Calculated properties

## Sr<sub>4</sub>Au<sub>5</sub>Ge<sub>3</sub> in Cm
hybrid DFT (HSE06) results
density of states within about 0.4 eV of the Fermi level: 0.238 states/eV per atom

## orthorhombic platinum monosilicide, gallium-for-silicon substitution (GaSi), dopant: Ga, 12.5%
DFT (r2SCAN) results
density of states within about 0.4 eV of the Fermi level: 0.209 states/eV per atom

## Hf4Nb2Al3C3 in C2/c, In substituting for Al (site 2 of 2), 1 in 6
HSEsol results
density of states within about 0.4 eV of the Fermi level: 0.269 states/eV per atom

## Pd7In3 in C2/m
MS1 results
density of states within about 0.4 eV of the Fermi level: 0.372 states/eV per atom

## La<sub>4</sub>SnSbSe<sub>2</sub> in P2/m, neutral vacant antimony site (VSb), simulation box of 32 atoms
DFT-PBEsol results
density of states within about 0.4 eV of the Fermi level: 0.520 states/eV per atom

## Mg6YTi in P4/mmm
hybrid DFT (HSE06) results
density of states within about 0.4 eV of the Fermi level: 0.479 states/eV per atom
spin polarisation near the Fermi level: -11.02 %
largest spin moment on one atom: 1.849 μB

## In<sub>3</sub>Al<sub>3</sub>N<sub>2</sub>As<sub>4</sub> in P3m1
HISS results
density of states within about 0.4 eV of the Fermi level: 0.036 states/eV per atom

## Zr4CuC2 in Cmcm, neutral B interstitial, 28-atom cell
hybrid DFT (HSE06) results
density of states within about 0.4 eV of the Fermi level: 0.422 states/eV per atom

## MoCo2Cu in I4/mmm
r²SCAN-L results
density of states within about 0.4 eV of the Fermi level: 0.749 states/eV per atom

## LaIr<sub>2</sub>CoAl<sub>4</sub> in R-3m
vdW-DF results
density of states within about 0.4 eV of the Fermi level: 0.437 states/eV per atom

## HfPd4Al3 in R-3m, Nb substituting for Hf, 1 in 4
hybrid DFT (HSE06) results
density of states within about 0.4 eV of the Fermi level: 0.364 states/eV per atom

## ordered Ru<sub>2</sub>Si<sub>0.75</sub>Ge<sub>0.25</sub> in Pm
BEEF-vdW results
density of states within about 0.4 eV of the Fermi level: 0.870 states/eV per atom
energy of mixing from Ru2Si and Ru2Ge in the Pnma structure: 4.575 meV/atom

## 4H hexagonal metallic silver, substitutional antimony dopant (SbAg) (site 1 of 2), 1-in-36 replacement
HSE12s results
density of states within about 0.4 eV of the Fermi level: 0.250 states/eV per atom

## YTaN<sub>2</sub> in P6<sub>3</sub>/mmc, lutetium-for-yttrium substitution (LuY), 1-in-8 replacement
SCAN+rVV10 results
density of states within about 0.4 eV of the Fermi level: 0.034 states/eV per atom

## AsS (arsenic(II) sulfide) in C2/m
optB88-vdW results
density of states within about 0.4 eV of the Fermi level: 0.120 states/eV per atom

## Cu3SiTe4 in I-42m
DFT (r2SCAN) results
density of states within about 0.4 eV of the Fermi level: 0.441 states/eV per atom